DFT results

r2SCAN meta-GGA run on AlLi5Te4 (Pmmn) finished: electron density-of-states effective mass = 0.72 mₑ, density of states effective mass of holes mdh = 1.19 mₑ, r2SCAN-calculated average mh* = 0.79 mₑ, minimum energy separation to the next conduction band for states near the CBM = 0.19 eV, electron effective mass in the lightest direction = 0.48 mₑ, m*e along the heaviest axis = 1.56 mₑ
r2SCAN+rVV10 run on AlGa2Ge3As3O18 (P42nm) finished: electron density-of-states effective mass = 0.30 mₑ, density of states effective mass of holes mdh = 1.45 mₑ, minimum energy separation to the next conduction band for states near the CBM = 0.24 eV, electron effective mass in the lightest direction = 0.27 mₑ, m*e along the heaviest axis = 0.32 mₑ, splitting between the spin-up and spin-down conduction band minima = 0.00 eV
r2SCAN meta-GGA run on AlLiS2 (I-42d) finished: electron density-of-states effective mass = 0.43 mₑ, density of states effective mass of holes mdh = 2.42 mₑ, minimum energy separation to the next conduction band for states near the CBM = 0.83 eV, electron effective mass in the lightest direction = 0.41 mₑ, m*e along the heaviest axis = 0.50 mₑ, splitting between the spin-up and spin-down conduction band minima = 0.00 eV
a calculation of effective masses (r2SCAN on HSE06's structure, without spin-orbit coupling) run on 8H-SiC (P63mc) finished: electron density-of-states effective mass = 0.84 mₑ, density of states effective mass of holes mdh = 2.12 mₑ, ⟨mh*⟩ = 1.26 mₑ, minimum energy separation to the next conduction band for states near the CBM = 0.16 eV, electron effective mass in the lightest direction = 0.35 mₑ, m*e along the heaviest axis = 0.42 mₑ [expt.: SiC (phase not stated): hole mass = 1 m_e, electron mass = 0.6 m_e]
a calculation of effective masses (r2SCAN on HSE06's structure, without spin-orbit coupling) run on Bi6Ca4O13 (Amm2) finished: electron density-of-states effective mass = 1.42 mₑ, density of states effective mass of holes mdh = 1.56 mₑ, ⟨mh*⟩ = 1.50 mₑ, minimum energy separation to the next conduction band for states near the CBM = 0.46 eV, electron effective mass in the lightest direction = 0.14 mₑ, splitting between the spin-up and spin-down conduction band minima = 0.00 eV
r2SCAN meta-GGA run on HfSr2GeO6 (I4/m) finished: electron density-of-states effective mass = 0.78 mₑ, density of states effective mass of holes mdh = 5.64 mₑ, minimum energy separation to the next conduction band for states near the CBM = 0.66 eV, electron effective mass in the lightest direction = 0.49 mₑ, m*e along the heaviest axis = 0.51 mₑ, splitting between the spin-up and spin-down conduction band minima = 0.00 eV
r2SCAN+rVV10, without spin-orbit coupling, at 300 K run on K2GeSe3 (P21/c) finished: electron density-of-states effective mass = 0.61 mₑ, density of states effective mass of holes mdh = 3.23 mₑ
r2SCAN+rVV10 run on Cs3KTe2O6 (P-3m1) finished: electron density-of-states effective mass = 2.52 mₑ, density of states effective mass of holes mdh = 13.74 mₑ, minimum energy separation to the next conduction band for states near the CBM = 0.00 eV, electron effective mass in the lightest direction = 1.11 mₑ, m*e along the heaviest axis = 4.22 mₑ, splitting between the spin-up and spin-down conduction band minima = 0.00 eV
r2SCAN, without spin-orbit coupling, at 300 K run on scheelite-type ZrGeO4 finished: electron density-of-states effective mass = 3.87 mₑ, density of states effective mass of holes mdh = 9.22 mₑ
a calculation of effective masses (r2SCAN on HSE06's structure, without spin-orbit coupling) run on Ga12SrO19 magnetoplumbite finished: electron density-of-states effective mass = 0.28 mₑ, density of states effective mass of holes mdh = 3.20 mₑ, ⟨mh*⟩ = 2.96 mₑ, minimum energy separation to the next conduction band for states near the CBM = 0.30 eV, electron effective mass in the lightest direction = 0.28 mₑ, m*e along the heaviest axis = 0.30 mₑ
r2SCAN+rVV10 run on SrMn4S5 (R-3m) finished: electron density-of-states effective mass = 2.53 mₑ, density of states effective mass of holes mdh = 1.26 mₑ, minimum energy separation to the next conduction band for states near the CBM = 0.49 eV, electron effective mass in the lightest direction = 0.65 mₑ, m*e along the heaviest axis = 8.27 mₑ, splitting between the spin-up and spin-down conduction band minima = 0.00 eV
r2SCAN, without spin-orbit coupling, at 300 K run on AlNdO3 (R-3c) finished: electron density-of-states effective mass = 1.56 mₑ, density of states effective mass of holes mdh = 5.52 mₑ